NiO (100) surface, no adsorbates, reaction Ni* + 2 CH3COOH(g) → Ni vacancy holding 2 H + Ni(CH3COO)2(g) at a top Ni atom (originally bonded to 5 O), 1.38 nm^2 surface supercell by HSE06-D3(BJ)//r2SCAN+rVV10 (remark: r2SCAN+rVV10 missed its lab check on which materials etch; a structure isn't fully relaxed; another spin state is close in energy) -> energy change of the overall reaction per etched atom 1.13 eV
amorphous AlOF model, reaction Al* + 3 F* + HI(g) → Al vacancy + AlF2I(g) + HF(g) at a top Al atom (originally bonded to 4 F and 2 O), 1.39 nm² cell of a rebuilt version of the surface by rev-vdW-DF2//r2SCAN+rVV10 (remark: r2SCAN+rVV10 missed its lab check on which materials etch; one site of one small amorphous model) -> energy change of the overall reaction per etched atom 5.02 eV